{"compound": "reaction Ir(C2H4)2(acac)(g) → Ir(s) + 2 C2H4(g) + 3/2 C2H2(g) + 2 CO(g) + 2 H2(g)", "system": "acac: acetylacetonate", "method": "ωB97M-V with measured sublimation enthalpies", "remark": "this method missed its lab check", "ΔH(298 K) of reaction [eV]": 5.03}
{"compound": "reaction Rh(EtCp)(CO)2(g) + 2 N2O(g) → Rh(s) + cyclo[C(CHCH3)CHCHCHCH](g) + 2 CO2(g) + 1/2 H2(g) + 2 N2(g)", "method": "ωB97M-V with measured sublimation enthalpies", "remark": "this method missed its lab check", "ΔH(298 K) of reaction [eV]": -6.19}
{"compound": "reaction RuH2(PF3)4(g) + 2 O2(g) → Ru(s) + 4 POF3(g) + H2(g)", "method": "ωB97M(2) with measured sublimation enthalpies", "remark": "the same calculation in ωB97M-V missed its lab check", "ΔH(298 K) of reaction [eV]": -9.26}
{"compound": "reaction MoO2I2(g) + 2 H2(g) → Mo(s) + I2(g) + 2 H2O(g)", "method": "CCSD(T) with measured sublimation enthalpies", "ΔH(298 K) of reaction [eV]": -0.32}